We ran PBE+D3(BJ) on In3Sb3SeTe5S3 (Cm) and found that its average distance from Te to its 3 nearest neighbors is 2.990 Å and its average distance from S to its 3 nearest neighbors is 2.708 Å.

We ran rev-vdW-DF2 on WMo3Te2S6 (Pm) and found that its average distance from Te to its 3 nearest neighbors is 2.723 Å and its average distance from S to its 3 nearest neighbors is 2.418 Å.

When W3MoSe4Te3S (Pm) is calculated with PBE+D3(BJ), the average distance from Te to its 3 nearest neighbors is 2.714 Å and the average distance from S to its 3 nearest neighbors is 2.420 Å.

We ran PBE+D3(BJ) on Bi8TeSe5 (P2/m) and found that its average distance from Te to its 3 nearest neighbors is 3.180 Å and its average distance from Se to its 3 nearest neighbors is 2.946 Å.

We ran r²SCAN+D3(BJ) on Bi4Sb4S6TeSe5 (Pm) and found that its average distance from Te to its 3 nearest neighbors is 3.002 Å and its average distance from Se to its 3 nearest neighbors is 2.796 Å.

When LiZnPTe2Se2 (C2) is calculated with PBEsol, the average distance from Te to its 3 nearest neighbors is 2.620 Å and the average distance from Se to its 3 nearest neighbors is 2.410 Å.

We ran r²SCAN+rVV10 on WMo3Te5Se3 (Pm) and found that its average distance from Te to its 3 nearest neighbors is 2.718 Å.

When WMo3TeS7 (Pm) is calculated with PBE+D3(BJ), the average distance from Te to its 3 nearest neighbors is 2.812 Å and the average distance from S to its 3 nearest neighbors is 2.426 Å.

We ran PBE+D3(BJ) on In3Sb3SeTe4S4 (Cm) and found that its average distance from Te to its 3 nearest neighbors is 2.938 Å and its average distance from S to its 3 nearest neighbors is 2.728 Å.

We ran PBE+D3(BJ) on Bi2Sb2Se3Te3 (Pm) and found that its average distance from Te to its 3 nearest neighbors is 3.047 Å.

When Sb4Se3TeS2 (Cm) is calculated with PBE+D3(BJ), the average distance from Te to its 3 nearest neighbors is 2.954 Å and the average distance from S to its 3 nearest neighbors is 2.785 Å.

When AuGaGeTe3Se (P1) is calculated with PBE, the average distance from Te to its 3 nearest neighbors is 2.693 Å.

When Fe2Te3S (Pm) is calculated with PBEsol, the average distance from Te to its 3 nearest neighbors is 2.492 Å and the average distance from S to its 3 nearest neighbors is 2.338 Å.

We ran r²SCAN+D3(BJ) on Hf4S4Te3Se (P1) and found that its average distance from Te to its 3 nearest neighbors is 2.887 Å.

We ran PBE+D3(BJ) on Bi2Sb2STe4Se (Cm) and found that its average distance from Te to its 3 nearest neighbors is 3.045 Å and its average distance from Se to its 3 nearest neighbors is 2.849 Å.